DFT results

When InGa4Al2As7 in R3m is calculated with PBEsol, the formation energy per atom is -0.32 eV atom⁻¹. We ran optPBE-vdW on Ir3Si4 in #166 and found that its formation energy per atom is -0.46 eV atom⁻¹. When La3Fe2Co6Ni in R-3m is calculated with PBEsol, the formation energy per atom is -0.06 eV atom⁻¹. When AgRhSi2 in P21/m is calculated with r2SCAN-L (remark: doubtful: it includes the strain energy of another functional's geometry), the formation energy per atom is -0.15 eV atom⁻¹. We ran r2SCAN on NiAs-type IrSn and found that its formation energy per atom is -0.27 eV atom⁻¹. When Hf3Fe4Sn in R-3m is calculated with PBEsol, the formation energy per atom is -0.36 eV atom⁻¹. We ran MACE-MPA-0 (machine-learned potential) on BaLaO in #129 and found that its formation energy per atom is -1.96 eV atom⁻¹. When AgI4Li2Na in #40 is calculated with PBEsol, the formation energy per atom is -1.10 eV atom⁻¹. We ran vdW-DF-C09 on F4GaH2K3 in #12 (remark: doubtful: it includes the strain energy of another functional's geometry) and found that its formation energy per atom is -2.15 eV atom⁻¹. We ran r2SCAN on Ir7Zn in #225 and found that its formation energy per atom is -0.05 eV atom⁻¹. When RaIrNiSe6 in P-6m2 is calculated with r2SCAN (remark: doubtful: the cell's symmetry or starting geometry may have kept it from a lower structure), the formation energy per atom is -0.52 eV atom⁻¹. We ran GAM on Cd2Cu2Pd in #166 and found that its formation energy per atom is -0.11 eV atom⁻¹.